Ti2TaNi2Al5 (P4/mbm) | EAM (force field) (remark: doubtful: it relaxed to a cell whose proportions differ from the given one's by over 8%; without LO-TO splitting) | highest Γ-point phonon frequency: 332 cm^-1
Pb2CdI6 (P-31m) | PET-OMAD-S+D3(BJ) (machine-learned potential) (remark: without LO-TO splitting) | highest Γ-point phonon frequency: 123 cm^-1